Computed values

Formula	System	Theory	Remark	Result
O vacancy with added N near the amorphous Al2O3/amorphous In3GaZn2O8 interface	at a depth of 0.4 Å in amorphous Al2O3 from interface 1	r2SCAN	one site in one model; the same calculation in HSE06 missed its lab check	(+2/+1) charge transition level above the a-In3GaZn2O8 VBM 0.59 eV; (+1/-1) charge transition level above the a-In3GaZn2O8 VBM 0.64 eV
O vacancy with added N near the amorphous HfO2/amorphous In3GaZn2O8 interface	at a depth of 0.5 Å in amorphous In3GaZn2O8 from interface 1	r2SCAN	one site in one model; the glass itself may hold the carrier; includes a wider rearrangement of the stack; the same calculation in HSE06 missed its lab check	(+4/+3) charge transition level above the a-In3GaZn2O8 VBM 0.19 eV; (+3/0) charge transition level above the a-In3GaZn2O8 VBM 0.57 eV; (0/-1) charge transition level above the a-In3GaZn2O8 VBM 1.00 eV